[r2SCAN+rVV10] benzaldehyde adsorbed on amorphous Al2O3 with 7.2 OH per nm², molecularly adsorbed at 0.90 per nm² (remark: one small patch, and a learned potential made the glass; the surface is metastable, as it has a lower form): shortest adsorbate–surface O–Al distance = 2.00 Å, largest C-C bond length change, adsorbed minus free molecule = -0.029 Å, largest change in carbon-oxygen bond length on adsorption = 0.029 Å
[rev-vdW-DF2] one niobium atom incorporated on the nickel sublattice of NiSi₂ at 3.8 Å below the silicon-terminated (111) face (remark: a whole plane shifted sideways, so it may depend on the slab's size): Nb z-coordinate relative to the top atoms of the clean slab (positive towards vacuum) = -3.56 Å, Nb displacement from the ideal lattice site = 0.25 Å, shortest Nb–Si distance = 2.50 Å, Nb Bader charge = 0.63 e, maximum displacement of the host atoms = 0.62 Å
[HSE06] F on O's site in amorphous Ga2O3, at an O site originally bonded to Ga at 1.79 Å, Ga at 1.86 Å, Ga at 1.98 Å (remark: a learned potential made the glass; not checked against measurements; one site in one model; the ion has left its site, so it's more like an interstitial near a neutral vacancy): (+1/-1) CTL below the CBM = -0.12 eV
[transition-state theory on r2SCAN+rVV10] a-SiO₂ (4.1 OH/nm²), reaction [C11H19O2]* + HfCp(NMe2)3 → NMe2* + [C11H19O2]Hf(C5H5)(NMe2)2 (HfCp(NMe2)3 = (cyclopentadienyl)tris(dimethylamido)hafnium) at a full inhibitor layer of 2,2,6,6-tetramethyl-3,5-heptanedione (enol) (bound by Hthd + OH* → C11H19O2* + H2O; 1.4 per nm²), 1.45 nm² slab cell, gas phase at 10 Pa (remark: not checked against measurements; from a constrained structure, not a true saddle; one patch of a glass that a learned potential made; the final products' energy is unknown; the reference layer relaxed to a lower form; the slab has a lower form; with estimated vibrations): log10 of the net rate per site in s⁻¹ at 150 °C, for this reaction in the absence of competing ones = -47.6, log10 of the net rate per site in s⁻¹ at 250 °C, for this reaction in the absence of competing ones = -39.6, log10 of the net rate per site in s⁻¹ at 350 °C, for this reaction in the absence of competing ones = -34.2
[r2SCAN] monoclinic HfO2 (space group P21/c), Ti migration by the interstitial mechanism, path: the lowest for long-range travel along one line, charge +4 (remark: a rival form or path lies close; it may have changed its form; not checked against measurements): diffusion barrier at -2% equibiaxial strain in the (001) plane = 2.407 eV, diffusion barrier at +2% equibiaxial strain in the (001) plane = 2.413 eV
[r2SCAN+rVV10] polar orthorhombic (Pca21) Hf0.5Zr0.5O2 with Co on 9.38% of the cation sites and compensating vacancies on 4.69% of the O sites, stress-free, one quasi-random Zr15Hf14Co3O61 cell: density ρ = 7.843 g/cm³, ω_eff of the polar phonons = 284 cm-1
[LDA] (Mg, Hf)-codoped w-Al₀.₆₇Sc₀.₃₃N with Mg on 4.17% and Hf on 4.17% of cation sites, fully relaxed, single Al₂₈Sc₁₆Hf₂Mg₂N₄₈ SQS (remark: the same calculation in r2SCAN+rVV10 missed its lab check): electromechanical coupling coefficient k_t² = 33.2 %
[optB88-vdW//rev-vdW-DF2] HI adsorbed on Al-terminated RuAl(100) (remark: the same calculation in rev-vdW-DF2 missed its lab check on binding energies): free energy of adsorption with harmonic vibrational contributions at 200 °C and 10 Pa = 0.65 eV, free energy of adsorption with harmonic vibrational contributions at 300 °C and 10 Pa = 0.86 eV, free energy of adsorption with harmonic vibrational contributions at 400 °C and 10 Pa = 1.07 eV
[HSE06 on r2SCAN geometries] In-Ga-Zn oxide (amorphous, 3:1:2 metal atomic ratio), In atom (bonded to 5 O; to 6 O without the defect; 2.95 Å from the defect) at interstitial H (charge -1; as a hydroxyl; nearest metals In at 2.3 Å, In at 2.4 Å, In at 2.4 Å, In at 2.8 Å and In at 2.9 Å) (remark: such values missed their lab check, which had only other elements; a learned potential made the glass; it may ionize in a larger cell; metals trap two of the electrons, and in HSE06 such forms are almost never as stable as charge +1): indium-115 quadrupolar coupling C_Q = 282 MHz
[r2SCAN+rVV10] AlMe2Cl adsorbed on GaAs(100)-(2×2), ending in As dimers with one H each, molecularly adsorbed at 0.78 per nm²: shortest adsorbate–surface Al–As distance = 2.59 Å, largest change in aluminum-chlorine bond length on adsorption = 0.091 Å, largest change in aluminum-carbon bond length on adsorption = 0.026 Å
[r2SCAN] 4H-SiC, Cd on the Si site, 4H host, defect with net charge -2 on the hexagonal silicon lattice site: Cd displacement from the ideal lattice site = 0.01 Å
[HSE06-D3(BJ)//r2SCAN+rVV10] HfF₄ surface with (100) orientation, ligand transfer F* + GeCl4 → Cl* + GeFCl3, which hands Cl to a top Hf atom (originally bonded to 6 F), surface unit cell of 1.52 nm² (remark: r2SCAN+rVV10 missed its lab check on barriers): barrier height measured from the adsorbed state = 0.70 eV, energy of the TS referenced to the separated reactants = 0.10 eV, reverse activation barrier relative to the adsorbed products = 0.42 eV, overall energy barrier, desorption included (largest energy rise from any state to any later state) = 0.92 eV
[r2SCAN+rVV10] AlN(10-10), with one NH2 on each top Al and one H on each top N, band of the Al-N stretch of NH2 bonded to Al (mixed with the motion of the slab's own bonds; one mode per cell) at the reacting site after the step N-H* + Hf(NMe2)4 → N-Hf(NMe2)3* + HNMe2, 0.9 nm² cell (remark: the product may have lower forms): avg. bond length (stretching bonds) = 1.828 Å
[r2SCAN] additional H atom in a-Mo₂C, energetically most favourable site in one cell, with molybdenum neighbours 1.81, 1.88 and 2.00 Å away, ZPVE omitted (remark: not checked against measurements; a learned potential made the glass): solution energy Es per dissolved atom at the energetically preferred site, from H₂ gas = -0.12 eV
[a collision-limit estimate on PBE0-D3(BJ)] gas-phase reaction Mo(NH2)5 → Mo(NH2)4 + NH2 (remark: not checked against measurements): upper bound on log10(k∞/s⁻¹) at 200 °C = -11.3, upper bound on log10(k∞/s⁻¹) at 300 °C = -6.5, upper bound on log10(k∞/s⁻¹) at 400 °C = -3.1
[LAK on r2SCAN geometries] InGaZnO4 (R3m) with W on 25% of the In sites (3.1×10²¹ cm⁻³), crystal with Ga and Zn in separate layers, periodic array of neutral dopants, at the undoped r2SCAN lattice, no spin-orbit coupling (remark: the same calculation in HSE06 missed its lab check; dopant states pin the Fermi level, so the carrier count is an estimate): Drude effective mass in the c direction of the dopant-free host with the same number of electrons in rigid bands = 0.346 m_0, free-carrier optical mass for light polarized perpendicular to c (rigid-band host, equal electron concentration) = 0.344 m_0
[PBEsol on rescaled r2SCAN geometries] TaSi₂ (space group P6₂22), isolated 0.44 nm thick (0001) slab, 2 ML, T = 300 K, I ∥ [101̄0] (remark: not checked against measurements): ballistic conductance divided by width (Gb/W) = 4.65 G₀/nm, conductance per unit cross-section in the ballistic limit = 0.826 ×10¹⁵ S/m², area-normalized ballistic conductance relative to bulk = 2.30, electrical conductivity normalized to the bulk value for the same constant relaxation time = 2.89
[HSE06 ΔSCF on r2SCAN geometries] amorphous InGaZnO4 of low density (5.24 g/cm³), Zn atom (neighbours O at 1.89, 1.95, 1.97 and 2.03 Å; nearest metal Ga at 2.88 Å; 3.46 Å from the defect) at an O vacancy (charge +2; the missing O was bonded to 2 Ga and 1 Zn; nearest metals Ga at 2.2 Å, Zn at 2.3 Å, Ga at 2.6 Å, Zn at 3.0 Å and Ga at 3.3 Å) (remark: not checked against measurements; a learned potential made the glass; the structure isn't a minimum in HSE06; includes a lasting rearrangement of the glass; without the cell's charged background, about 0.2 eV higher per unit of positive charge): Zn 2p core-level shift (CLS) from the mean Zn binding energy in the pristine film = -0.33 eV
[r2SCAN] amorphous In-Ga-Zn oxide (In:Ga:Zn = 1:2:1), Ga atom (bonded to 4 O; 3.84 Å from the defect) at interstitial H (charge -1; as H on metal; nearest metals Zn at 1.6 Å, In at 1.9 Å, Ga at 2.8 Å, In at 2.9 Å and In at 2.9 Å) (remark: not checked against measurements; a learned potential made the glass; usually not the lowest form at this charge; without the cell's charged background, about 0.2 eV higher per unit of positive charge; with the core hole its sign may differ): initial-state Ga 1s core-level shift (CLS) from the mean Ga binding energy in the defect-free film = -0.27 eV, Ga 1s binding energy shift without final-state effects, relative to the same atom in the absence of the defect = 0.00 eV
[HSE06 + Boltzmann transport with a constant relaxation time] YNiGe₂ (space group Cmcm), after r2SCAN structural relaxation, unit cell with a < c < b (remark: the same calculation in r2SCAN missed its lab check on Hall coefficients for a constant mean free path; a component's sign depends on the scattering that is assumed): ordinary Hall coefficient for B ∥ a and ωcτ ≪ 1 at 295 K (RH < 0 for electrons) = 4.71 ×10⁻¹⁰ m³/C, ordinary RH (B ∥ b, B → 0, 295 K) = -0.006 ×10⁻¹⁰ m³/C, low-field ordinary RH (295 K, H ∥ c) = 0.851 ×10⁻¹⁰ m³/C, direction-averaged ordinary low-field Hall coefficient RH at 295 K (negative for electrons) = 1.85 ×10⁻¹⁰ m³/C
[harmonic transition-state theory on RPBE//rev-vdW-DF2] reaction Rh(acac)(CO)2* + O* → Rh(CH3C(O)CHC(CH2)O)(CO)2* + OH* on Rh(111), acac: acetylacetonate (remark: the barrier may be too low, as DFT didn't follow the whole path): log10 of the forward rate coefficient in s⁻¹ per surface site at 200 °C, for unit coverages of the reactants = 3.6, log10 of the forward rate coefficient in s⁻¹ per surface site at 300 °C, for unit coverages of the reactants = 5.2, log10 of the forward rate coefficient in s⁻¹ per surface site at 400 °C, for unit coverages of the reactants = 6.3, log₁₀(k_−1/s⁻¹), reverse step, per site with θ = 1 for each reacting adsorbate, T = 300 °C = 4.9
[ωB97M-V//ωB97X-D3(BJ)] gaseous AlFI2, name: fluorodiiodoaluminium (remark: not checked against measurements): EA_v = 0.28 eV, adiabatic electron affinity (EA_a) = 1.47 eV, vertical electron detachment energy of the anion = 2.50 eV
[optB88-vdW//rev-vdW-DF2] CH₃CH₂I* → CH₃CHI* + H* on Cu(111) (remark: not checked against measurements): ΔE_rxn (species adsorbed separately) = 0.74 eV
[ωB97M-V//ωB97X-D3(BJ)] electron-impact dissociative attachment of CoCl(NH₂) gas forming Co(NH₂) and Cl⁻ (remark: not checked against measurements; spin-contaminated): reaction threshold energy from thermochemistry at 0 K = 0.86 eV